First-principles data

At the r²SCAN+rVV10 level, a C atom (bonded to N and 3 C) of gaseous (tert-butylimido)tris(dimethylamido)tantalum (Ta(NtBu)(NMe2)3) (free molecule) shows a C–N bond length of 1.43 Å and a C–C bond length of 1.53 Å.
According to HSE06 at r²SCAN's lattice, the C-N pair (CO–NO) in alpha-Al2O3 (charge state -1, C1 symmetry) has a C–N bond length at the defect of 1.767 Å and a ⟨d(N–Al)⟩ over 2 Al neighbors of the defect N of 1.849 Å.
According to RPBE at r²SCAN's lattice, the C-N pair (CO–NO) in low quartz (O2Si) (charge state +1, C1 symmetry) has a C–N bond length at the defect of 1.338 Å.
According to RPBE at r²SCAN's lattice, the C-Ge pair (CN–GeSi) in beta-N4Si3 (charge state +1, C1 symmetry) has a C–N bond length at the defect of 1.654 Å.
According to r²SCAN+rVV10, a C atom (in C4H10N; bonded to N and 3 C) of reacted SiH2(NHtBu)2 (split into C4H12NSi (on Hf and O) and C4H10N (on Hf)) on clean monoclinic HfO2(-111) surface (adsorbate coverage of 0.76 per nm²) (remark: other products may be lower) has a C–N bond length of 1.47 Å, a C–C bond length of 1.53 Å and a z − z(top heavy atom of the adsorbate-free surface) of 2.1 Å.